A (110)-oriented surface of ordered Sc₀.₅In₀.₅N in P4/mmm (11.5 Å slab) was studied in LDA, where its conduction band minimum below the vacuum level equals 3.9 eV.
Within PBEsol, Au on the Mg site (site 1 of 2) in ordered Mg₀.₅Zn₀.₅O in Pmmm (1 out of 12) is found to have a cell length a of 3.043 Å, a b-axis lattice constant of 4.241 Å, a c lattice constant of 9.078 Å, an average bond length at the dopant site (6 nearest neighbors) of 2.282 Å and a per-atom volume change ΔV/V_0 of 2.222 %.
Within PBEsol, a (010) slab of FeB₄ (~8 Å thick) (remark: doubtful) is found to have a density of states within about 0.2 eV of the Fermi energy of 0.369 states/eV per atom.
Within r2SCAN+rVV10, a (100)-oriented surface of CaPd₂As₂ in I4/mmm (6.4 Å slab) (remark: doubtful) is found to have an E_vac − E_F of 4.1 eV.
A neutral Sn-on-Se antisite in Janus SnSSe in P3m1 (27-atom cell, chemical potentials of the pure elements) was studied in LDA (remark: doubtful: it includes the strain energy of another functional's geometry), where its formation energy equals 1.4 eV.
Sn on the In site (site 4 of 5) in In₅GaP₃As₃ in P3m1 (1 out of 20) was studied in PBE+D3(BJ) (remark: doubtful: it includes the strain energy of another functional's geometry), where its ΔE_sub equals 0.7 eV.
A neutral Se-on-W antisite in WSe₂ in P6₃/mmc ((0001)-oriented, in-plane biaxial strain of -1.2%, supercell size 24 atoms) was studied in PBE+D3(BJ) (remark: doubtful: the moment doesn't fit the electron count, so bands are partly filled on this k-mesh), where its total magnetic moment per cell equals 0.559 μB and its maximum atom-resolved spin moment equals 0.116 μB.
Within r2SCAN+D3(BJ), ordered Hf₀.₆Zr₀.₄S₀.₆Se₁.₄ in P3m1 is found to have a calculated widest band gap in the vicinity of the Fermi level of 0.556 eV and a calculated energy of the lowest unoccupied state relative to the highest occupied state of 0.556 eV.
Within HSE06@PBE, a (101̄0)-oriented surface of LuF₃ in P3̄m1 (6.7 Å slab) is found to have a calculated E_g^dir of 9.678 eV.
Ru on the Ni site in NiSi₂ in Fm3̄m (1 out of 8) was studied in PET-OMat-S (machine-learned potential), where its ΔE_sub equals -0.2 eV.
Within Stillinger-Weber (force field), ordered Cd₀.₂Zn₀.₈S₀.₈Se₀.₂ in R3m (remark: without LO-TO splitting) is found to have a maximum zone-center phonon frequency (no LO-TO splitting) of 459 1/cm.
The (11-20) surface of TiP in P63/mmc (3.5 Å film) was studied in LDA (remark: doubtful: it includes the strain energy of another functional's geometry), where its E_surf equals 1.6 J/m2.
A neutral Se vacancy in Bi₄Te₂Se in R3̄m (28-atom cell, chemical potentials of the pure elements) was studied in r²SCAN (remark: doubtful: it includes the strain energy of another functional's geometry), where its formation energy equals 2.1 eV.
A (112̄0)-oriented surface of NaSnP in P6₃mc (5.9 Å slab) was studied in PBE0@PBE, where its calculated E_g^dir equals 2.170 eV.
Within PBE, S substituting for N (4-fold site) in BaSiN2 in P21/c (1 in 16) is found to have a cell length a of 6.537 Å, a b-axis lattice constant of 7.748 Å, a c lattice constant of 5.763 Å, an average bond length at the dopant site (2 nearest neighbors) of 2.228 Å and a per-atom volume change ΔV/V_0 of 4.346 %.
A neutral N vacancy (site 2 of 2) in beta-Ge₃N₄ in P6₃/m (28-atom supercell) was studied in PBE (remark: doubtful), where its total magnetic moment per cell equals 0.406 μB and its maximum atom-resolved spin moment equals 0.050 μB.